First-principles data

Formula, Space group, Case, Functional, Remark, Result, measured
FeNbSi2, Pbam, -, r²SCAN, -, formation energy -0.48 eV per atom, -
AlZn12Mg3OF31, Cm, -, r²SCAN+rVV10, -, hole self-trapping energy 1.52 eV; depth of the self-trapped hole's level 3.08 eV, -
Al6PdCd5Cu6S18, Cm, -, r²SCANh, -, formation energy -0.88 eV per atom, -
LiNaGe2N2, P63/mmc, -, r²SCAN+rVV10, -, bulk modulus 86 GPa, -
ordered Mg0.5Zn0.5O, Cmmm, -, r²SCAN+rVV10, -, "electrons' distance to the next band at their edge 4.06 eV; holes' least distance to the next band, among the states near their edge 0.00 eV; hole mass in the lightest direction 1.83 mₑ; hole mass in the heaviest direction 14.31 mₑ; distance from the holes' edge to the other spin's 0.00 eV; holes' distance to the next band at their edge 0.13 eV", -
strontium metatantalate, P-31m, vacant oxygen site (VO), "the study of a defect (r²SCAN, against HSE06's band edges)", -, mid-gap formation energy of an O vacancy at the oxygen-poor limit -0.27 eV, -
gallium(II) oxide, Pbca, -, r²SCAN, -, shear modulus 49 GPa; Young's modulus 124 GPa, -
ZnPb2Si2O7, P42/mnm, -, HSE06, -, theoretical least direct gap 4.27 eV, -
niobium digermanide, I4/mmm, spin polarization neglected, r²SCAN, -, formation energy -0.25 eV per atom, "NbGe2 (hexagonal, P6222): formation enthalpy -87.1 kJ/mol, or -0.301 eV/atom (298 K, derived from disproportionation temperature and thermodynamic data)"
Ga3BaLiN4, P42/m, -, TASK, -, theoretical excess of the least direct gap over the band gap in TASK 0.00 eV, -
YLa4ON4, C2/m, (201) face, r²SCAN+rVV10, -, work function 2.35 eV, -
MgPbTeO6, P321, -, r²SCAN, -, volume 11.9 Å³ per atom, -
Ag3BiCl6, R-3, (0001) surface, r²SCAN, may be polar, surface energy 0.20 J/m², -
MgGe2TeSe2, P-3m1, -, r²SCAN+rVV10, -, formation energy -0.49 eV per atom, -
Ni2MgBaLi3K5As4S4, P-1, neutral vacant sulfur site (VS), r²SCAN, -, change of the net moment by a vacancy 0.00 μB, -
chalcopyrite zinc silicon diarsenide, I-42d, -, r²SCAN, -, static permittivity that screens a point charge 12.6, -